Calculated properties

Within PET-MAD-S 1.6 (machine-learned potential), Hg2Cd3SSe4 (space group R3m) is found to have a C44 of 12.45 GPa, a Voigt-Reuss-Hill Poisson ratio ν_VRH of 0.364, a polycrystalline longitudinal sound velocity of 3.284 km/s, a transverse acoustic velocity vT in polycrystalline form of 1.519 km/s and a Debye temperature derived from elastic moduli of 166.8 K.

Within PET-MAD-S 1.6 (machine-learned potential), Al3MoC4 (space group R-3m) is found to have a C44 of 98.04 GPa, a Voigt-Reuss-Hill Poisson ratio ν_VRH of 0.339, a polycrystalline longitudinal sound velocity of 8.310 km/s, a transverse acoustic velocity vT in polycrystalline form of 4.105 km/s and a Debye temperature derived from elastic moduli of 642.8 K.

Within MACE-MPA-0+D3(BJ) (machine-learned potential), LiLaTe2 (space group R-3m) is found to have a C44 of 19.44 GPa, a Voigt-Reuss-Hill Poisson ratio ν_VRH of 0.264, a polycrystalline longitudinal sound velocity of 3.364 km/s, a transverse acoustic velocity vT in polycrystalline form of 1.906 km/s and a Debye temperature derived from elastic moduli of 203.2 K.

Within DFT-PBEsol, BaBi2S6 (space group P-31m) is found to have a C44 of 11.41 GPa, a Voigt-Reuss-Hill Poisson ratio ν_VRH of 0.404, a polycrystalline longitudinal sound velocity of 3.045 km/s, a transverse acoustic velocity vT in polycrystalline form of 1.220 km/s and a Debye temperature derived from elastic moduli of 133.6 K.

Within DFT-PBEsol, CdGaAsSe (space group R3m) is found to have a C44 of 23.12 GPa, a Voigt-Reuss-Hill Poisson ratio ν_VRH of 0.302, a polycrystalline longitudinal sound velocity of 4.137 km/s, a transverse acoustic velocity vT in polycrystalline form of 2.203 km/s and a Debye temperature derived from elastic moduli of 249.9 K.

Within SevenNet-l3i5 (machine-learned potential), ZrPt5Co2 (space group I4/mmm) is found to have a C44 of 93.31 GPa, a Voigt-Reuss-Hill Poisson ratio ν_VRH of 0.348, a polycrystalline longitudinal sound velocity of 4.533 km/s, a transverse acoustic velocity vT in polycrystalline form of 2.188 km/s and a Debye temperature derived from elastic moduli of 297.0 K.

Within PET-OMat-S (machine-learned potential), Ti4WMn5 (space group P4/mmm) is found to have a C44 of 51.61 GPa, a Voigt-Reuss-Hill Poisson ratio ν_VRH of 0.323, a polycrystalline longitudinal sound velocity of 5.826 km/s, a transverse acoustic velocity vT in polycrystalline form of 2.979 km/s and a Debye temperature derived from elastic moduli of 419.2 K.

Ni5AgIn9 (space group P31m) was studied in MACE-MPA-0 (machine-learned potential), where its C44 equals 37.30 GPa, its Voigt-Reuss-Hill Poisson ratio ν_VRH equals 0.305, its polycrystalline longitudinal sound velocity equals 3.997 km/s, its transverse acoustic velocity vT in polycrystalline form equals 2.118 km/s and its Debye temperature derived from elastic moduli equals 263.9 K.

CsGeO6Br (space group P312) was studied in DFT (r2SCAN), where its C44 equals 13.76 GPa, its Voigt-Reuss-Hill Poisson ratio ν_VRH equals 0.299, its polycrystalline longitudinal sound velocity equals 4.833 km/s, its transverse acoustic velocity vT in polycrystalline form equals 2.587 km/s and its Debye temperature derived from elastic moduli equals 342.5 K.

Within PET-OMat-S (machine-learned potential), SrGa2As2 (space group P6_3/mmc) is found to have a C44 of 37.52 GPa, a Voigt-Reuss-Hill Poisson ratio ν_VRH of 0.206, a polycrystalline longitudinal sound velocity of 4.409 km/s, a transverse acoustic velocity vT in polycrystalline form of 2.684 km/s and a Debye temperature derived from elastic moduli of 300.9 K.

Within EAM (force field), FeCu2Au (space group R-3m) is found to have a C44 of 32.12 GPa, a Voigt-Reuss-Hill Poisson ratio ν_VRH of 0.391, a polycrystalline longitudinal sound velocity of 3.793 km/s, a transverse acoustic velocity vT in polycrystalline form of 1.605 km/s and a Debye temperature derived from elastic moduli of 227.0 K.

RbMgCuTe2 (space group I-4m2) was studied in PET-MAD-S 1.6 (machine-learned potential), where its C44 equals 11.00 GPa, its Voigt-Reuss-Hill Poisson ratio ν_VRH equals 0.277, its polycrystalline longitudinal sound velocity equals 2.970 km/s, its transverse acoustic velocity vT in polycrystalline form equals 1.649 km/s and its Debye temperature derived from elastic moduli equals 176.3 K.

Within MACE-MPA-0 (machine-learned potential), YSc2SiC (space group P4/mmm) is found to have a C44 of 61.79 GPa, a Voigt-Reuss-Hill Poisson ratio ν_VRH of 0.199, a polycrystalline longitudinal sound velocity of 7.103 km/s, a transverse acoustic velocity vT in polycrystalline form of 4.356 km/s and a Debye temperature derived from elastic moduli of 537.7 K.

Rb2TiWN4 (space group I-4) was studied in DFT-PBEsol (remark: doubtful: the cell is unstable against strain in DFT), where its C44 equals 0.86 GPa and its Voigt-Reuss-Hill Poisson ratio ν_VRH equals 0.411.

Within hybrid DFT (HSE06), Hf2CrMn (space group Fm-3m) is found to have a C44 of 74.19 GPa, a maximum local spin moment of 3.446 μB, a Voigt-Reuss-Hill Poisson ratio ν_VRH of 0.247, a polycrystalline longitudinal sound velocity of 4.654 km/s, a transverse acoustic velocity vT in polycrystalline form of 2.697 km/s and a Debye temperature derived from elastic moduli of 345.4 K.

Cs2GaH4F (space group P4/mmm) was studied in SevenNet-0 (machine-learned potential), where its C44 equals 10.54 GPa, its Voigt-Reuss-Hill Poisson ratio ν_VRH equals 0.245, its polycrystalline longitudinal sound velocity equals 2.932 km/s, its transverse acoustic velocity vT in polycrystalline form equals 1.703 km/s and its Debye temperature derived from elastic moduli equals 201.1 K.

Pb3HgSe4 (space group P4/mmm) was studied in PET-OMAD-S (machine-learned potential), where its C44 equals 10.37 GPa, its Voigt-Reuss-Hill Poisson ratio ν_VRH equals 0.323, its polycrystalline longitudinal sound velocity equals 2.995 km/s, its transverse acoustic velocity vT in polycrystalline form equals 1.533 km/s and its Debye temperature derived from elastic moduli equals 170.3 K.

Within DFT-PBEsol, CdSnP2 (space group P-4m2) is found to have a C44 of 39.25 GPa, a Voigt-Reuss-Hill Poisson ratio ν_VRH of 0.304, a polycrystalline longitudinal sound velocity of 4.627 km/s, a transverse acoustic velocity vT in polycrystalline form of 2.453 km/s and a Debye temperature derived from elastic moduli of 278.8 K. As measured, CdSnP2 (chalcopyrite, I-42d) has a Debye temperature of 264 K.

Within MACE-MPA-0 (machine-learned potential), Ti3Ni2Cu (space group P-3m1) is found to have a C44 of 13.17 GPa, a Voigt-Reuss-Hill Poisson ratio ν_VRH of 0.431, a polycrystalline longitudinal sound velocity of 5.027 km/s, a transverse acoustic velocity vT in polycrystalline form of 1.745 km/s and a Debye temperature derived from elastic moduli of 244.8 K.

Mn5Pt (space group P-62m) (on the lattice of Mn5Ni) was studied in SevenNet-l3i5 (machine-learned potential), where its C44 equals 61.58 GPa, its Voigt-Reuss-Hill Poisson ratio ν_VRH equals 0.418, its polycrystalline longitudinal sound velocity equals 6.795 km/s, its transverse acoustic velocity vT in polycrystalline form equals 2.552 km/s and its Debye temperature derived from elastic moduli equals 387.6 K.

Within PET-OMAD-S (machine-learned potential), V5Ta3 (space group P4/mmm) is found to have a C44 of 11.94 GPa, a Voigt-Reuss-Hill Poisson ratio ν_VRH of 0.437, a polycrystalline longitudinal sound velocity of 4.225 km/s, a transverse acoustic velocity vT in polycrystalline form of 1.416 km/s and a Debye temperature derived from elastic moduli of 195.7 K.

Within MACE-MPA-0 (machine-learned potential), CaLaNi2Pb2 (space group P-3m1) is found to have a C44 of 33.82 GPa, a Voigt-Reuss-Hill Poisson ratio ν_VRH of 0.321, a polycrystalline longitudinal sound velocity of 3.376 km/s, a transverse acoustic velocity vT in polycrystalline form of 1.734 km/s and a Debye temperature derived from elastic moduli of 202.1 K.

Fe4Co2PdNi (space group P4mm) was studied in MACE-MPA-0 (machine-learned potential) (remark: doubtful: it relaxed to a cell whose proportions differ from the given one's by over 8%), where its C44 equals 114.1 GPa, its Voigt-Reuss-Hill Poisson ratio ν_VRH equals 0.350, its polycrystalline longitudinal sound velocity equals 5.458 km/s, its transverse acoustic velocity vT in polycrystalline form equals 2.625 km/s and its Debye temperature derived from elastic moduli equals 380.4 K.

BaPdAuGa (space group R3m) was studied in SevenNet-0 (machine-learned potential), where its C44 equals 15.71 GPa, its Voigt-Reuss-Hill Poisson ratio ν_VRH equals 0.357, its polycrystalline longitudinal sound velocity equals 3.100 km/s, its transverse acoustic velocity vT in polycrystalline form equals 1.460 km/s and its Debye temperature derived from elastic moduli equals 166.8 K.

NbMnAs (space group P-62m) was studied in DFT (r2SCAN) (remark: not the ground state; doubtful), where its C44 equals 90.86 GPa, its μ_orb of the most magnetic element equals 0.040 μB, its Voigt-Reuss-Hill Poisson ratio ν_VRH equals 0.299, its polycrystalline longitudinal sound velocity equals 5.257 km/s, its transverse acoustic velocity vT in polycrystalline form equals 2.817 km/s and its Debye temperature derived from elastic moduli equals 376.3 K.

Ni3Pd (space group I4/mmm) was studied in MACE-MPA-0 (machine-learned potential), where its C44 equals 116.2 GPa, its Voigt-Reuss-Hill Poisson ratio ν_VRH equals 0.307, its polycrystalline longitudinal sound velocity equals 5.636 km/s, its transverse acoustic velocity vT in polycrystalline form equals 2.973 km/s and its Debye temperature derived from elastic moduli equals 430.8 K.

Within MACE-MPA-0 (machine-learned potential), CsErO2 (space group R-3m) is found to have a C44 of 28.98 GPa, a Voigt-Reuss-Hill Poisson ratio ν_VRH of 0.258, a polycrystalline longitudinal sound velocity of 4.362 km/s, a transverse acoustic velocity vT in polycrystalline form of 2.491 km/s and a Debye temperature derived from elastic moduli of 311.6 K.

Within PET-OMat-S (machine-learned potential), Ag4TiTe4 (space group I-42m) is found to have a C44 of 13.11 GPa, a Voigt-Reuss-Hill Poisson ratio ν_VRH of 0.335, a polycrystalline longitudinal sound velocity of 2.904 km/s, a transverse acoustic velocity vT in polycrystalline form of 1.446 km/s and a Debye temperature derived from elastic moduli of 155.4 K.

Zr3CrAl2C2 (space group P3m1) was studied in SevenNet-0 (machine-learned potential), where its C44 equals 63.27 GPa, its Voigt-Reuss-Hill Poisson ratio ν_VRH equals 0.318, its polycrystalline longitudinal sound velocity equals 6.028 km/s, its transverse acoustic velocity vT in polycrystalline form equals 3.111 km/s and its Debye temperature derived from elastic moduli equals 413.9 K.

Within DFT-PBEsol, Y2AuIr (space group Fm-3m) is found to have a C44 of 41.30 GPa, a Voigt-Reuss-Hill Poisson ratio ν_VRH of 0.352, a polycrystalline longitudinal sound velocity of 3.892 km/s, a transverse acoustic velocity vT in polycrystalline form of 1.860 km/s and a Debye temperature derived from elastic moduli of 226.5 K.

Within PET-OMat-S (machine-learned potential), WRu8 (space group I4/mmm) is found to have a C44 of 206.8 GPa, a Voigt-Reuss-Hill Poisson ratio ν_VRH of 0.278, a polycrystalline longitudinal sound velocity of 6.127 km/s, a transverse acoustic velocity vT in polycrystalline form of 3.399 km/s and a Debye temperature derived from elastic moduli of 466.7 K.

TaNbGe (space group P-62m) was studied in PET-OMat-S (machine-learned potential), where its C44 equals 81.62 GPa, its Voigt-Reuss-Hill Poisson ratio ν_VRH equals 0.333, its polycrystalline longitudinal sound velocity equals 5.020 km/s, its transverse acoustic velocity vT in polycrystalline form equals 2.513 km/s and its Debye temperature derived from elastic moduli equals 324.8 K.